optB88-vdW on rev-vdW-DF2 geometries predicts that an ordered monolayer of C6H6O (R-OH → RO* + ½ H2, R = phenyl) on bare Rh(111) surface (areal density 4.02 nm⁻², 2-molecule supercell) (remark: not checked against measurements; a ring has leant over, and binds through its carbons) has an energy of reaction per attached molecule starting from the unfunctionalised substrate and the gas (negative if downhill) of -1.22 eV. BEEF-vdW on rev-vdW-DF2 geometries gives an ordered monolayer of the sulfonic acid C12H26O3S (R-SO3H → RSO3* + H*, R = dodecyl, H* on a surface anion) on bare tetragonal SrTiO3(001), TiO2-ended (areal density 2.2 nm⁻², 2-molecule supercell) (remark: not checked against measurements) an energy of reaction per attached molecule starting from the unfunctionalised substrate and the gas (negative if downhill) of -3.05 eV.